alpha-Na2IrO3 by PBEsol => shortest Ir nearest-neighbour distance 2.028 Å, maximum first-shell bond length around iridium 2.042 Å